Compound & Symmetry & Case & Theory & Remark & Result \\
\hline
non-crystalline In-Zn oxide of metal composition In:Zn = 5:1 & - & O atom (bonded to 3 In and 1 Zn; 3.03 Å from the defect) at an O vacancy (charge +2; the missing O was bonded to 3 In and 1 Zn; nearest metals Zn at 1.3 Å, In at 2.3 Å, In at 2.4 Å, In at 2.9 Å and Zn at 3.2 Å) & r²SCAN & such values missed their lab check; a learned potential made the glass; includes a lasting rearrangement of the glass & C_Q (e²qQ/h) of ¹⁷O -1.49 MHz; quadrupolar asymmetry parameter η_Q 0.42 \\
MoO2Br2/Mo3Si(110) (Si-terminated, Si precoverage 17.7 nm⁻²) & - & 1.35 nm² cell & r2SCAN+rVV10//rev-vdW-DF2 & the same calculation in rev-vdW-DF2 missed its lab check on clean surfaces; the surface itself rearranges; an adsorbed state may be short-lived; the search may have missed a lower arrangement of the layer & adsorption energy ΔE_ads (exothermic negative) -2.67 eV \\
the reaction Hf(NH2)Cp2* + H* → Hf(NH2)(Cp)* + CpH* on Hf/N-terminated HfN(100) & - & - & rev-vdW-DF2 & this method puts whole depositions too far uphill & reaction energy relative to isolated adsorbed species, without coadsorbate interactions 0.16 eV \\
β-Si3N4(0001) surface with 6.0 F and 6.0 NH per nm² & - & O atom (bonded to C and Hf; accepting an H bond from N; one of 4 alike) of intact adsorbed Hf(OMe)4, coverage 0.67 per nm² & HSE06 ΔSCF on r2SCAN+rVV10 geometries & not checked against measurements; at best metastable, as a reacted form is lower & E_B(O 1s) − E_B(O 1s of O bonded to C and Hf in Hf(OMe)4 gas) -0.58 eV \\
6-atom Fe nanocluster on a single-layer 1T-PtSe2 nanosheet & - & - & r2SCAN+rVV10 & this method missed its lab check; reactions weren't searched for, so a lower one may exist & energy of the surface-bond-breaking configuration relative to the lowest-energy intact configuration -6.82 eV \\
gaseous Ga(O2CH)2 & - & name: bis(formato)gallium & binary-encounter-Bethe (BEB) theory on Hartree-Fock orbitals with an ωB97M-V threshold & this method missed its lab check & total electron ionization (EI) cross-section maximum 11.1 Å² \\
GaN(0001), with three F for every four top Ga atoms, after adsorbing 1.0 HF per nm² & - & 1.05 nm² cell & r2SCAN+rVV10 & from a provisional projection; the polar slab has an unscreened field & bond-averaged ICOHP before surface treatment for the surviving backbonds to F and N of a surface Ga atom to which the treatment attaches 1 new F -5.44 eV; mean ICOHP of the retained back-bonds between surface Ga bound to 1 newly introduced F and its F and N neighbours, following modification -5.12 eV \\
tetragonal SrTiO3 & I4/mcm & Os on Ti's site, charge +2, spin 1, about C1 symmetry, nucleus: O with 1 Os at 1.87 Å, 1 Ti at 2.15 Å and 2 Sr at 2.72 to 2.73 Å, 1.87 Å from the atom with the most spin, mean of 2 alike & r2SCAN on HSE06 geometries & some of the distortion may be the host's own; in a test radical the isotropic part was over 25% off the all-electron value & Fermi contact hyperfine coupling a_iso of ¹⁷O -5.78 MHz; anisotropic part b of the ¹⁷O hyperfine interaction (A∥ = a_iso + 2b) -9.02 MHz \\
rock-salt magnesia & - & N(O)-Li(Mg) associate, in its lowest form at each charge & r²SCAN & the supercell may bias an open shell's anisotropy; not checked against measurements & biaxial strain coefficient of the defect formation energy ((001) plane, tensile positive), lowest value over all orientations, charge state -1, Fermi energy at the valence-band edge -53 meV/%; maximum dE_f/dε over defect orientations for biaxial tensile strain in the (001) plane, q = -1, E_F at the VBM -42 meV/%; lowest slope of formation energy vs. tensile strain among defect orientations, uniaxial stress along [110], charge -1, Fermi level at the valence band maximum -25 meV/%; max. dE_f/dε over orientations (uniaxial stress ∥ [110], tensile ε > 0, q = -1, E_F = E_VBM) -20 meV/% \\
regular Si–Si bond with an extra F near the interface of SiO2 on Si0.5Ge0.5(001) strained to the silicon lattice & - & 1.6 Å into the Si0.5Ge0.5 from interface 1 & r²SCAN & one site in one model; its depth differs with its charge; the same calculation in HSE06 missed its lab check & ε(+1/-1) − E_VBM, Si0.5Ge0.5 0.11 eV \\
aqueous-phase Si–Si bond scission by water (aided by NH3) in the Si(SiH3)3-SiH3 cluster model of Si & - & 3 further explicit waters, etchant at 1 mol/L, associative path & PBE0-D3(BJ)/SMD//B3LYP-D4 & this method missed its lab check & ΔG(separated reactants → reactant complex) at 25 °C 28.3 kJ/mol; relative Gibbs energy of TS1 (Si-O bond forming and H transfer, 25 °C, separated reactants taken as zero) 83.4 kJ/mol; Gibbs free energy of the first intermediate (adduct) relative to the separated reactants at 25 °C 74.5 kJ/mol; Gibbs energy change from the separated reactants to transition state 2 (Si–Si bond scission) at 25 °C 106.6 kJ/mol; G_rel of intermediate 2 after bond scission and attachment of a new group to the center (25 °C, reference: separated reactants) 96.1 kJ/mol; product-complex free energy at 25 °C, referenced to the free reactants -2.9 kJ/mol \\
the reaction WF6* → WF5* + F* on Si-terminated tetragonal WSi2(112) precovered with 14.5 Si per nm² & - & 1.24 nm² cell & rev-vdW-DF2 & this method missed its lab check on clean surfaces' barriers; the search may have missed a lower arrangement of the layer; the saddle is mainly another motion than the bond's breaking & transition-state level on the energy profile, with the gas-phase reactant as zero -0.29 eV \\
excess sulfur atom in a-TiSi & - & in one cell, at the most stable site, with nearby atoms Ti 2.36, Ti 2.39, Ti 2.41, Ti 2.43, Ti 2.50 Å away, without zero-point energy & r²SCAN & not checked against measurements; a site's energy may be too low, if the glass itself settled; a most stable site has a host atom moved to another place, and a lower one may have been missed; a learned potential made the glass & energy change per atom on dissolving from triplet S2 gas into the most stable site -2.09 eV \\
hydroxylated rutile SnO2(110), with 4.7 terminal OH and 4.7 bridging OH per nm² & - & reaction O-H* + Sn(NEtMe)4 → O-Sn(NEtMe)3* + HNEtMe (first ligand exchange), 1.29 nm² cell & r2SCAN+rVV10 & other bonds change too; sensitive to the slab's thickness & zero-point energy correction to the adsorption energy before reaction 0.02 eV; difference in zero-point energy between the separated products and the separated reactants (products minus reactants) 0.04 eV \\
the aqueous cleavage of the Ge-O bond of Ge(GeH3)2(OH)-OGeH3 (a cluster model of germanium's native oxide) by F⁻ & - & 3 further explicit waters, etchant at 1 mol/L, associative path & PBE0-D3(BJ)/SMD//B3LYP-D4 & this method missed its lab check; the change with temperature is unreliable & common logarithm of the transition-state theory (TST) rate per bond per second in 1 molar etchant at 80 °C -0.2 \\
reaction Al(dmap)(CH3)2* → Al(CH3)2* + dmap* on Al/Cu-terminated η2-CuAl(001) (axes b < c < a) & - & dmap: 1-dimethylamino-2-propoxide & rev-vdW-DF2 & this method missed its lab check; the barrier may be too low, as DFT didn't follow the whole path & barrier height from the adsorbed reactant to the transition state 1.04 eV; transition-state level on the energy profile, with the gas-phase reactant as zero -0.87 eV \\
Ta2AlC & No. 194 & diffusion of interstitial F, in the slowest direction, along [001] & PBEsol + harmonic transition-state theory on rescaled r2SCAN geometries and vibrations & not checked against measurements; one saddle of the network is mostly a move of host atoms, with an assumed prefactor & log10 of the diffusion coefficient in m²/s at 100 °C -115.1; log10 of the diffusion coefficient in m²/s at 400 °C -66.3; log10 of the diffusion coefficient in m²/s at 800 °C -43.7; diffusion activation energy Q (from the slope of the Arrhenius plot at 400 °C) 8.11 eV; log₁₀[D₀/(m² s⁻¹)] at 400 °C -5.6 \\
sapphire (aluminium oxide) & - & Na(Al) defect, net spin 3 μB at charge +1 and 2 μB at charge 0 & r²SCAN & the spin is unsure; such values missed their lab check & ħω_eff, charge state q = +1, along the +1/0 configuration coordinate 44 meV; energy released on relaxing charge state 0 from the equilibrium geometry of charge state +1 to its own 0.60 eV; Huang–Rhys factor S for relaxation in charge state 0 from the geometry of charge state +1 7.9; ħω_eff, charge state q = 0, along the +1/0 configuration coordinate 48 meV; emission FWHM at 0 K for electron capture in charge state +1 0.52 eV \\
Ta(110) + 4.3 O/nm² (adsorbed on the bare surface) & - & reaction H2O(g) → O(surface) + H2(g), 0.92 nm² cell & r2SCAN+rVV10 & this method missed its lab check & integral reaction energy at this coverage, averaged from zero coverage -2.92 eV \\
bare Pt(111) & - & N atom (in C6H18N3Si; bonded to 2 C and Si, and to Pt of the surface; one of 2 alike) of reacted SiH(NMe2)3 (split into C6H18N3Si (on Pt) and H (on Pt)), coverage 0.94 per nm² & r2SCAN ΔSCF on r2SCAN+rVV10 geometries & its lab check passed, but had no case like this; other products may be lower & BE(N 1s) relative to the Fermi edge with single-line experimental calibration 398.96 eV \\
polar orthorhombic (Pca21) ZrO2 & - & (011) film at +3% biaxial strain, uniform polarization reversal through the tetragonal structure & GGA-PBEsol & the same calculation in r2SCAN+rVV10 missed its lab check; the tetragonal structure is distorted; real films switch at far lower fields & ideal coercive field from the steepest point of the switching energy profile, forward 9.1 MV/cm; intrinsic coercive field from the maximum slope of the switching path, backward 9.1 MV/cm \\
an O vacancy holding one H in amorphous In-Ti oxide (In:Ti = 5:1) & - & charge 0, with H bonded to In at 1.85 Å, In at 1.93 Å, and 2.61 Å from the nearest O & r²SCAN & a learned potential made the glass & Bader net charge on hydrogen -0.47 e \\
c-indium sesquioxide & - & Te(O) defect, net spin 1 μB at charge +3 and 0 μB at charge +2, in a metastable form at charge +2 & DD-r2SCAN & it has rearranged away from the named sites; one charge is never the lowest (negative U); such values missed their lab check & vertical PL energy, conduction band electron captured by the defect at q = +3 0.30 eV; vertical absorption energy for exciting an electron from the defect at charge +2 to the conduction band 2.52 eV \\
reaction Ir(C2H4)2(Cp)* → Ir(C2H4)(Cp)* + C2H4* on Ir(211) precovered with 4.4 CO per nm² & - & 1.82 nm² cell & RPBE//rev-vdW-DF2 & an adsorbate's ring lies on the surface, and has nearly left its metal; the barrier may be far too high, as the path may not begin at the reactant's lowest pose & barrier height from the adsorbed reactant to the transition state 1.16 eV; E_a,rev (from separately adsorbed products) 2.42 eV \\